First-principles data

monoclinic AgCuIn2Ni (Cm)
functional: HSE06
near-Fermi-level density of states (DOS, window half-width ≈ 0.4 eV): 0.351 states/eV per atom

monoclinic Ba2Li2S2Se3Zr (C2/m)
functional: r2SCAN
remark: doubtful: the cell and its end members may not have kept one structure
enthalpy of mixing ΔH_mix from the C2/m end members Li2Ba2ZrS5 and Li2Ba2ZrSe5: 15.12 meV per atom